Simulation summary

compound; case; functional; remark; energy of the +2/+1 transition level relative to the valence-band edge of In0.5Ga0.5As [eV]; energy of the +1/0 transition level relative to the valence-band edge of In0.5Ga0.5As [eV]
Ga_As near the Al2O3/cation-terminated In0.5Ga0.5As(001) interface; 0.7 Å into the In0.5Ga0.5As from interface 2, the lower cation-terminated (001) face of In0.5Ga0.5As against Al2O3, at a site bonded to 2 Ga + 2 In; TASK; "one site in one model; a metastable level in HSE06; includes a wider rearrangement of the stack; the defect moves or rebonds away from this site; not converged with the cell's size; the same calculation in HSE06 missed its lab check"; 0.46; 0.09